Simulation summary

Calculations on Cr4BeB4 (Immm) with PBE yield an E_form of -0.46 eV atom⁻¹.
With r²SCAN+rVV10, we obtain for KPd2Br4Cl (Cc) an E_form of -0.83 eV atom⁻¹.
Calculations on NaCu₂AuO₄ (sodium copper gold oxide) (P4₂/mmc, #131) with r2SCAN yield an E_form of -0.81 eV atom⁻¹.
Calculations on NaLiCr2F6 (Pc) with r2SCAN yield an E_form of -2.81 eV atom⁻¹.
With r2SCAN, we obtain for SiO2 (I4/mcm) an E_form of -2.58 eV atom⁻¹. When SiO2 (cristobalite) is measured, the formation enthalpy is -909.5 kJ/mol (298 K, marked uncertain).
Calculations on WO3 (P21/c) with r²SCAN+rVV10 yield an E_form of -2.33 eV atom⁻¹. In experiments on WO3 (monoclinic, P21/c), the formation enthalpy is -842.7 kJ/mol, or -2.184 eV/atom (298 K).
Calculations on LiTc intermetallic (P6̄m2, #187) (no spin) with r2SCAN yield an E_form of 0.15 eV atom⁻¹.
With r2SCAN, we obtain for LiCuSe (lithium copper selenide) (Pnma, #62) an E_form of -0.73 eV atom⁻¹.